LaAsF [Cmce], (100) surface
functional: DFT-r2SCAN
E_surf: 0.36 J m⁻²